{"formula": "ordered Sc0.6Al0.4N", "sg": "C2/m, monoclinic", "case": "uniaxial [100] strain of +1.5%", "xc": "PET-OMAD-S (machine-learned potential)", "cell volume per atom [Å³/atom]": 10.2}
{"formula": "dibismuth tritelluride", "case": "two-dimensional (2D) nanosheet", "xc": "PET-OMAD-S+D3(BJ) (machine-learned potential)", "frequency of the lowest Γ-point optical mode (negative values denote imaginary frequencies) [cm⁻¹]": 38.96}
{"formula": "AlCdInO4", "sg": "R3m, rhombohedral", "xc": "DFT (PBEsol)", "formation energy [eV/atom]": -1.93}
{"formula": "ordered Ge0.75Si0.25", "sg": "P-4m2, tetragonal", "case": "uniaxial [100] strain of +0.75%", "xc": "DFT (PBE)", "remark": "doubtful: the gap is so narrow that the bands may be crossed or inverted", "computed band gap [eV]": 0.11}
{"formula": "NiCuAl2", "sg": "P2/m, monoclinic", "xc": "MACE-MPA-0 (machine-learned potential)", "formation energy [eV/atom]": -0.27}
{"formula": "PtPd2NiSi4", "sg": "Pm", "case": "at 6 GPa", "xc": "DFT (PBEsol)", "cell volume per atom [Å³/atom]": 13.6}
{"formula": "tetragonal hafnium(IV) oxide", "case": "uniaxial strain ∥ [001]: +2%, transverse dimensions constant", "xc": "GW (G0W0@PBE)", "computed band gap [eV]": 6.11, "expt.": "unstrained HfO2 (phase not stated): band gap 5.6 eV"}
{"formula": "Tl2TaNbO6", "sg": "P4/mmm", "case": "+2% uniaxial strain along [110]", "xc": "DFT-LDA", "remark": "doubtful: the gap is so narrow that the bands may be crossed or inverted", "computed minimum direct band gap [eV]": 0.043}